BaClI (space group C2/m) was studied in DFT-HSE06, where its calculated Eg equals 5.29 eV.